Simulation summary

Crystal; Case; Functional; Remark; Segregation energy from its most stable site in bulk Ru (negative if bound) (most stable site) [eV]
B at the Σ7 (213̄0)[0001] symmetric tilt grain boundary in hcp Ru; 1.64 solutes per nm² of boundary; DFT (r2SCAN); this method missed its lab check; -1.95